DFT results

r2SCAN meta-GGA predicts that cubic Hf3N4 in I-43d has an incompressibility of 216 GPa. Experiment gives it a bulk modulus of 250 GPa (cubic Th3P4 type, approximate, preliminary, pressure derivative fixed at 4).

r2SCAN meta-GGA gives Zn3PtO5 in Pmma (no spin) a formation energy from the elements of -1.31 eV/atom.

the RPA on the bulk modulus (on r2SCAN's orbitals) predicts that cubic TaLaBa2O6 in Fm-3m has a random phase approximation (RPA) bulk modulus B of 140 GPa.

r2SCAN meta-GGA gives orthorhombic Nb3N in C2221 a formation energy from the elements of -0.74 eV/atom.

DFT (PBEsol) predicts that a (0001) slab of hexagonal AlFe2NbC2 in P63/mmc (spin-restricted) has a specific surface energy of 2.17 J/m².

r2SCAN+rVV10 gives monoclinic Pt3TiSb5 in C2/m a volume per atom of 22.1 Å³ per atom.

r2SCAN+rVV10 predicts that FeTe in P63/mmc has a volumetric mass density of 7.44 g cm⁻³, a cohesive energy of 3.67 eV/atom and a total density of states (TDOS) at E_F of 0.681 per eV per atom. In experiments on FeTe (P4/nmm), the density is 6.8 g/cm³ and the cohesive energy is 650 kJ/mol, or 3.37 eV per atom (heats of formation).

r2SCAN meta-GGA gives hexagonal Ba4H7 in P63/mmc a volume per atom of 18.8 Å³ per atom.

r2SCAN meta-GGA gives Y2MoO5 in I4/m a volume per atom of 13.2 Å³ per atom.

r2SCAN meta-GGA gives Mg2BeO3 in Pmn21 a formation energy from the elements of -2.94 eV/atom.

r2SCAN meta-GGA predicts that Nd3Mn3Fe8B4 in P6/mmm has a volume per atom of 13.4 Å³ per atom.

PBEsol+DMFT at 600 K gives monoclinic Fe2GeO5 in P2/m (double counting: following, kelvin: 600) a spectral weight on magnetic ions normalised to the total at the poorer edge of the DMFT energy gap, assigned 0 if there is no gap or a broad band sets it of 4 %.